Calculated properties

Crystal; Space group; Functional; Result
copper magnesium tin selenide (Cu2MgSnSe4); Pmn21, orthorhombic; r2SCAN; "average atomic basin volume of copper from Bader analysis 15.6 Å3; average atomic basin volume of magnesium from Bader analysis 7.0 Å3; average atomic basin volume of tin from Bader analysis 21.8 Å3; average atomic basin volume of selenium from Bader analysis 33.1 Å3"
HfNiB3; Cmcm, orthorhombic; r2SCAN; "closest B–B contact distance 1.78 Å; shortest Ni–B distance 2.03 Å; shortest Hf–B distance 2.46 Å"
AlNbBr8; Cmcm, orthorhombic; r2SCAN+rVV10; energy separation ΔE to the next valence band 0.07 eV
VIrPtZn; P4mm, tetragonal; r2SCAN; "interband ε_2 at 3 eV 20; interband ε_2 at 5 eV 8.9"